Within r2SCAN+rVV10, one CO molecule on free-standing graphene with a six-atom hole (one ring) (in its physisorption well) (remark: the molecule can also react with the sheet) is found to have a distance of its centre of mass from the sheet's mid-plane of 2.30 Å, a lateral distance of its centre of mass from the defect's centre of 0.23 Å, an angle between the line from the molecule's O to its C and the normal that points away from the sheet of 87 degrees, a Bader charge of the molecule of -0.02 e, a shortest distance from the molecule's C to the sheet's C of 3.20 Å and a shortest distance from the molecule's O to the sheet's C of 3.48 Å.